First-principles data

Within r²SCAN, Pb2HfO6 [Pnnm] (carriers: electrons, per-atom: 0.1) is found to have a T_c at 0.1 e/atom electron doping (r2SCAN) of 16.9 K, a superconducting critical temperature T_c at an electron doping of 0.1 per atom (anisotropic theory, r2SCAN) of 16.1 K, a λ (r2SCAN, electron doping of 0.1 e/atom) of 1.40 and a logarithmic moment ω_log of the r2SCAN Eliashberg spectral function at a doping level of 0.1 e⁻/atom of 11.8 meV.

Within r²SCAN, Ca3YSi4 [Pmm2] is found to have an atomic volume of 23.1 Å³/atom.

The (100) face of Mg3VO4 [Pm-3m] was studied in r²SCAN+U, where its surface energy per unit area equals 1.16 J m-2.

Within r²SCAN+U, FeAlF5 [Cmcm] is found to have a magnetic moment of 0.00 μB per atom.

Within r²SCAN+U, the (001) surface of NiCr2O7 [P21/c] is found to have an ionization energy of 8.45 eV.

Within r²SCAN, for the best-conducting or the mean polarisation, LiPt2Al4 [R-3m] is found to have a lowest plasmon excitation energy (polarization-averaged or polarized along the best-conducting direction) of 2.69 eV.

Cu4Zn3Sn [Im-3m] was studied in r²SCAN, from the optical spectrum, where its Drude plasma frequency equals 7.86 eV.

Within r²SCAN+rVV10, TeSe2 [C2] is found to have a largest eigenvalue of κ_lat (r2SCAN, phonon BTE, T = 300 K) of 3.66 W/mK.

Within r²SCAN+rVV10, TlH2PO4 [P-1] is found to have an E_form of -1.69 eV per atom.

Within r²SCAN, CoAl5(BO3)6 [P-3] is found to have an E_form of -2.78 eV per atom.

The (110) face of CaLuHf2N4 [Imma] was studied in r²SCAN, where its surface energy per unit area equals 1.33 J m-2.

Within a thermal average over PBEsol's bands (fitted to HSE06's, with spin-orbit coupling), chalcopyrite ZnSiSb2 (carriers: electrons) is found to have a HSE06 conductivity effective mass of electrons of 0.285 mₑ.